{"compound": "SiH2(NHtBu)2 adsorbed on α-cristobalite SiO2(101) with 4.9 Si-CH3 per nm²", "system": "molecular adsorbate, areal density 0.61 nm⁻²", "method": "r2SCAN+rVV10 in VASP", "remark": "not checked against measurements", "adsorption energy (negative if bound) [eV]": -0.53}
{"compound": "ClF3/a-HfO2 with 6.7 surface OH groups per nm²", "system": "molecular adsorbate, areal density 0.84 nm⁻²", "method": "r2SCAN+rVV10", "remark": "not checked against measurements; one small patch, and a learned potential made the glass; at best metastable, as a reacted form is lower in r2SCAN+rVV10", "adsorption energy (negative if bound) [eV]": -1.45}
{"compound": "XeF2 adsorbed on Si(100)-(2×1), with one Cl on each dimer atom", "system": "coverage 0.85 per nm², intact", "method": "r2SCAN+rVV10", "remark": "not checked against measurements; at best metastable, as a reacted form is lower in r2SCAN+rVV10", "adsorption energy (negative if bound) [eV]": -0.29}
{"compound": "adsorption structure of SiH2 on bare, non-hydroxylated α-Al2O3(0001)", "system": "molecular adsorbate, areal density 0.73 nm⁻²", "method": "ωB97M-V//r2SCAN+rVV10", "remark": "not checked against measurements; at best metastable, as a reacted form is lower in r2SCAN+rVV10", "adsorption energy (negative if bound) [eV]": -2.24}